DFT results

- FeCo2Ga in Fm-3m, No. 225, Pb substitutional on Ga (Pb_Ga), 1 in 8: PBEsol density of states within about 0.4 eV of the Fermi level 0.561 states/eV per atom, spin polarisation near the Fermi level -24.74 %, net spin moment of the cell 40.84 μB, largest spin moment on one atom 2.811 μB
- MgRu6As4 in P-6m2, neutral Mg-on-As antisite (6-fold site), 33-atom cell, from the pure elements: PBEsol defect formation energy 2.76 eV
- HfTaCN in R-3m, No. 166, (11-20) surface, 4.8 Å film: PET-MAD-S 1.6 (machine-learned potential) surface energy 3.36 J/m2
- Mg6Ga2N in Fm-3m, (111) surface, 19.8 Å film: rev-vdW-DF2 work function 3.94 eV
- MoPt4 in I4/mmm, No. 139, (110) surface, 7.7 Å film: PBEsol work function 5.26 eV
- K2NiF4-type barium orthostannate, Sc substitutional on Ba (Sc_Ba), 1 in 10: HSE06 (remark: doubtful: it includes the strain energy of another functional's geometry) substitution energy 1.22 eV
- L12 Pt3Sn, Pd substitutional on Sn (Pd_Sn), 1 in 8: HSE06 substitution energy 2.54 eV
- InFeB2O6 in R-3, No. 148, Hg substitutional on In (Hg_In), 1 in 7: r2SCAN (remark: not the ground state) net spin moment of the cell 34 μB, largest spin moment on one atom 4.135 μB